Calculated properties

formula & space group & case & functional & remark & specific surface energy [J m⁻²] \\
\hline
MgCN2 & P63/mmc & (11-20) surface, 4.9 Å film & SCAN+rVV10 & doubtful: it includes the strain energy of another functional's geometry & 1.02 \\
ordered PbS₀.₅Te₀.₅ & C2/m & (001) face, 7.2 Å thick film & r2SCAN+rVV10 & doubtful: it includes the strain energy of another functional's geometry & 0.52 \\